Computed values

a-Al2O3 with an OH site density of 7.2 sites/nm², reaction Mo(CO)6 → Mo(CO)5* + CO at a full inhibitor layer of acetic acid (bound by AcOH + OH* → C2H3O2* + H2O; 5.4 per nm²), 1.11 nm² cell by HSE06-D3(BJ)//r2SCAN+rVV10 (remark: not checked against measurements; a surface atom is drawn up, over an unknown barrier; one patch of a glass that a learned potential made; the reference layer relaxed to a lower form; the slab has a lower form) => energy change of reaction from isolated reactants to adsorbed products 1.30 eV, overall reaction energy, separated reactants to separated products 1.49 eV
elementary step SiI3CH3* + * → CH3* + SiI3* on tetragonal WSi2(112) with Si termination by RPBE//rev-vdW-DF2 (remark: not checked against measurements) => surface reaction energy ΔE, each adsorbate in its own cell -1.32 eV
hydrogen-terminated germanium (111) with one Ge-H bond per top-layer atom, etch step (*Ge)GeI3 → *GeI + GeI2(g) (GeI2 leaving), 1.25 nm² cell by rev-vdW-DF2//r2SCAN+rVV10 (remark: r2SCAN+rVV10 missed its lab check on desorption) => ΔE for the reaction giving separated products 0.80 eV, desorption energy E_des of the volatile product 0.64 eV
surface reaction NH3(ads) + Br(ads) → NH2(ads) + HBr(ads) on Mo/N-terminated β-Mo2N(001) by optB88-vdW//rev-vdW-DF2 (remark: not checked against measurements; the program warned about an electronic state) => surface reaction energy ΔE, each adsorbate in its own cell 1.95 eV
reaction Mo(cyclo[CCHCHCHCH])(Cp)* → Mo(Cp)* + cyclo[CCHCHCHCH]* on Mo(111) by r2SCAN+rVV10//rev-vdW-DF2 (remark: this method puts whole depositions too far uphill) => surface reaction energy ΔE, each adsorbate in its own cell -0.53 eV
bare Cu(111) slab, reaction Hhfac → hfac* + H* (by O-H scission; Hhfac = hexafluoroacetylacetone (enol)), 0.88 nm² cell by optB88-vdW//r2SCAN+rVV10 (remark: not checked against measurements) => energy change of reaction from isolated reactants to adsorbed products -0.74 eV
the reaction CH3CH2CH2C* → CH2CH2CH2C* + H* on Ir(211) by r2SCAN+rVV10//rev-vdW-DF2 (remark: not checked against measurements) => surface reaction energy ΔE, each adsorbate in its own cell -0.85 eV
loss of one Br atom from adsorbed SiBr2I to the surface, forming SiBrI* and Br*, on Si-terminated MoSi2(112) in the tetragonal phase by r2SCAN+rVV10//rev-vdW-DF2 (remark: not checked against measurements) => surface reaction energy ΔE, each adsorbate in its own cell -0.49 eV